Calculated properties

crystal & symmetry & system & method & remark & electron affinity [eV] & experiment \\
\hline
InAlPSb & R3m & (11$\bar{2}$0) face, 8.6 Å thin film & HSE06@PBE & - & 3.68 & - \\
PbSn$_4$Se$_5$ & I4/mmm & (110) face, 12.0 Å thin film & PBE & - & 3.56 & - \\
In$_2$AlP$_3$ & Imm2 & (010) face, 18.2 Å thin film & PBEsol & - & 4.12 & - \\
InGa4P3As2 & R3m & (11-20) surface, 8.0 Å film & PBE & - & 3.93 & - \\
ilmenite sodium antimonate & R$\bar{3}$ & (11$\bar{2}$0) face, 5.3 Å thin film & LDA & doubtful: the cells may differ in a second way, such as a distortion that only some of them made, so their differences needn't come from the stated change & 4.63 & - \\
ordered GaP$_{0.2}$As$_{0.8}$ & R3m & (11$\bar{2}$0) face, 8.1 Å thin film & PBE & - & 3.92 & - \\
HfC & P63mc & (10-10) surface, 9.8 Å film & PBE & - & 3.35 & - \\
ordered GaAs$_{0.5}$Sb$_{0.5}$ & P3m1 & (11$\bar{2}$0) face, 4.2 Å thin film & HSE06 & - & 3.50 & - \\
PtSnS & P2$_1$3 & (001) face, 12.2 Å thin film & HSE06 & - & 4.39 & - \\
Sn2S3Se & C2/m & sheet, 2 layers & r2SCAN+D3(BJ) & - & 5.20 & - \\
beta-silicon nitride & P6$_3$/m & (0001) face, 4.4 Å thin film & LDA & - & 4.92 & Si3N4 (amorphous): electron affinity = 2 eV \\
ordered Hg$_{0.8}$Zn$_{0.2}$Te & R3m & (11$\bar{2}$0) face, 4.5 Å thin film & r2SCAN & - & 3.60 & - \\